a-InGaZnO4 (cooling rate 270 K/ps), O atom (bonded to 2 In and 1 Ga; 3.72 Å from the defect) at an O vacancy holding one H (charge +1; as H on metal; the missing O was bonded to 1 In, 1 Ga and 1 Zn; nearest metals Ga at 2.0 Å, In at 2.1 Å, Zn at 2.7 Å, In at 3.1 Å and Ga at 3.4 Å) by r2SCAN meta-GGA (remark: such values missed their lab check; a learned potential made the glass) => quadrupole coupling C_Q of ¹⁷O 5.30 MHz, field-gradient asymmetry η 0.71
Si dangling-bond center (•Si≡N3) with its Si replaced by Sb near the interface between SiO2 and the underlying Si3N4, 6.8 Å into the a-Si3N4 from interface 1 by HISS (remark: one site in one model; the defect moves or rebonds away from this site; the same calculation in HSE06 missed its lab check) => transition level above valence band of amorphous Si3N4 (0/-2) 3.32 eV
monoclinic HfO2, Ti in an interstitial position, charge -1, spin 1/2, about C1 symmetry, nucleus: Hf with 7 O at 2.10 to 2.28 Å and 1 Ti at 2.58 Å, 2.58 Å from the atom with the most spin by r²SCAN on HSE06 geometries (remark: hardly checked against measurements for such a metal; the orbital term is left out, and may be large; the isotropic part lacks core polarization) => isotropic ¹⁷⁷Hf hyperfine coupling a 82.8 MHz, axial ¹⁷⁷Hf hyperfine coupling b (A∥ = a + 2b) 10.5 MHz
α-Ge, substitutional Au by r²SCAN with HSE06 band edges (remark: an unsure finite-size correction; spin-orbit coupling matters here, and is left out; less sure for a partly filled d or f shell; a charge may not be stable; this method missed its lab check) => transition level above valence band (+1/0) 0.09 eV, transition level below conduction band (+1/0) 0.67 eV [expt.: Ge (Fd-3m): defect level above the valence band 0.05 eV (for Au, donor level), defect level below the conduction band 0.7 eV (for Au, donor)]
[Al(C3H3O4)(H2O)4]²⁺(aq), octahedral, singlet, ligand bound by 2 carboxyl O, protonated at carboxyl O; ligand, in any protonation state: malonate by B3LYP-D4/C-PCM with no outer waters => highest harmonic wavenumber 3803 cm-1
CHC(CH)N adsorbed on Si-terminated CoSi2(111) precovered with 16.1 Si per nm², 1.12 nm² cell by RPBE//rev-vdW-DF2 (remark: the same calculation in rev-vdW-DF2 missed its lab check on clean surfaces) => formation energy (against CH4(g), NH3(g) and H2(g)) 7.07 eV, change in adsorption energy from the clean surface (positive if weaker) 1.35 eV
H–Si bond cleavage in adsorbed SiH on W(110), leaving H* and Si* by RPBE//rev-vdW-DF2 (remark: the saddle is mainly another motion than the bond's breaking) => activation barrier from the adsorbed reactant 0.38 eV
SiH2(NHtBu)2 adsorbed on fluorinated wurtzite ZnO(10-10), with 11.9 F per nm², 0.50 intact molecules per nm² by RPBE-D3//r²SCAN+rVV10 (remark: not checked against measurements; the surface is metastable, as it has a lower form; a bond of the surface opens) => adsorption energy (negative if bound) -1.41 eV
alpha-SnO [P4/nmm, #129], As in an interstitial position, chemical potentials referenced to the elemental phases by HSE06 hybrid DFT (remark: an unsure finite-size correction; a lower state may be missing; not checked against measurements) => formation energy with Fermi level in mid gap 2.96 eV, most stable charge with Fermi level in mid gap -1 e, formation energy with Fermi level at valence band top (charge -1) 3.13 eV
amorphous Si36N22C28H54 (SiCN:H, [H] = 39 at.%), reaction Si-CH3 + HBr → Si-Br + CH4 of one molecule with one Si-CH3 bond, product geometry, one site chosen for a low TS energy (before reaction: bond length 1.87 Å, Si under attack bound to 1 N and 3 C, departing C bound to 3 H and 1 Si at 111°, 111° and 112° from the bond) by r²SCAN+rVV10 (remark: the glass is a bond-switching model) => distance from the attacked Si to the molecule's Br 2.28 Å
uncovered (0001) face of ruthenium, C atom (in C6H6N; bonded to N and 2 C) of the adsorbed product of the step aniline → NHPh* + H* (aniline dissociates at a bond to H), coverage = 0.99/nm2 by PBEsol ΔSCF on r²SCAN+rVV10 geometries (remark: not checked against measurements; the product may have lower forms) => core-level C 1s binding-energy shift (relative to C bonded to N and 2 C in gaseous aniline, after adding the adsorbate-free surface's work function) -0.68 eV
SiH(NMe2)3 adsorbed on α-cristobalite SiO2(101) with 4.9 Si-CH3 per nm², 0.61 intact molecules per nm² by r²SCAN+rVV10 (remark: not checked against measurements) => adsorption energy (negative if bound) -0.60 eV
NH2/NH-terminated a-Si3N4 (4.3 NH2 nm⁻², 4.3 NH nm⁻²), C atom (in C2F3O2; bonded to 3 F and C) of reacted CF3COOH (split into C2F3O2 (on Si) and H (on N)), coverage = 0.86/nm2 by r²SCAN on r²SCAN+rVV10 geometries (remark: one small patch, and a learned potential made the glass; the surface is metastable, as it has a lower form; other products may be lower; less sure, as electrons probably drifted into a level that the hole pulls down) => Bader charge of C (with the core hole, counting its charge) 0.94 e, adsorbate's gain of Bader electrons with the core hole (which overstates the charge transfer) 0.11
reaction Ti(CH3)2Cp2* → Ti(cyclo[CCHCHCHCH])(CH3)2(Cp)* + H* on Al-terminated Al3Ti(110) by rev-vdW-DF2 (remark: this method missed its lab check; it probably has a faster way to split) => activation barrier from the adsorbed reactant 1.19 eV, energy of the transition state relative to the gas-phase reactant 0.54 eV
CaCdSn [P-62m, #189], r2SCAN-optimized geometry by LAK (remark: its Fermi surface is small, so slight doping could change this greatly) => mean Fermi velocity 3.95 ×10⁵ m/s
gas-phase reaction HF + SiH3OSiOSiH3 → SiHF(OSiH3)2, second reactant: a molecular model of a twofold Si, which is a silylene; surface modeled: silica by ωB97X-D3(BJ) => reaction entropy at 298 K and 1 bar -140.5 J/(mol K), zero-point contribution to the reaction enthalpy 9.6 kJ/mol
Ta atom inserted into amorphous TiN, inserted into the largest voids, then relaxed, average over sites by r2SCAN meta-GGA (remark: a learned potential made the glass) => Bader charge of Ta (at rest) 1.59 e, Bader volume of Ta (at rest) 12.9 Å³, magnetic moment of Ta (at rest) 0.0 μB, distance from Ta to its nearest atom (at rest) 2.04 Å
gaseous Se(NMe2)(OH), name: (dimethylamido)(hydroxo)selenium by CCSD(T)//ωB97X-D3(BJ) (remark: not checked against measurements) => vertical ionization energy 8.70 eV, adiabatic ionization energy 7.84 eV, adiabatic electron affinity 0.22 eV, anion vertical detachment energy 1.73 eV
layer of atomic H on the Ru/Si-terminated CsCl-type RuSi(110) surface, H at a coverage of 9.6 × 10¹⁸ atoms m⁻² by r²SCAN+rVV10 on rescaled rev-vdW-DF2 geometries (remark: the same calculation in rev-vdW-DF2 missed its lab check on pure metals) => mean adsorption energy per H atom (H taken from gaseous ½ H2, negative if exothermic) -0.23 eV
diamond cubic Si [Fd-3m], Bi on Si's site next to interstitial N, charge +1, Cs symmetry, local vibrational mode: the 3rd highest of 3, mostly of atoms other than the defect's N by RPBE at r²SCAN's lattice => harmonic wavenumber (64-site cell, one k-point) 538 cm-1
wurtzite AlN, substitutional Sr impurity at the Al site by DD-RSH-CAM (remark: a lower state may be missing; this method missed its lab check) => transition level above valence band (+2/+1) 0.77 eV, transition level below conduction band (+2/+1) 5.62 eV, transition level above valence band (+1/0) 1.37 eV, transition level below conduction band (+1/0) 5.03 eV, transition level above valence band (0/-1) 1.98 eV, transition level below conduction band (0/-1) 4.41 eV
GaN(0001), with NH2 on three in four of the top Ga atoms and NH3 on the rest, after replacing 1.0 NH2 per nm² by F, 1.05 nm² cell by r²SCAN+rVV10 (remark: the polar slab has an unscreened field) => highest occupied level of the slab's upper half (relative to vacuum) -5.48 eV, lowest unoccupied level of the slab's upper half (relative to vacuum) -1.97 eV
HfCp2Cl2 adsorbed on bare Mo(110), coverage 0.89 per nm², reacted: split into HfC10H9Cl (on Mo), H (on Mo) and Cl (on Mo), 1 Hf-Cl and 1 C-H bonds opened by rev-vdW-DF2 (remark: the same calculation in r2SCAN+rVV10 missed its lab check; other products may be lower) => reactive adsorption energy from the gas (negative if exothermic) -3.45 eV
the gas-phase dissociation LaCl3⁻ → LaCl2 + Cl⁻ by ωB97M-V//ωB97X-D3(BJ) (remark: not checked against measurements) => dissociation energy at 0 K 3.16 eV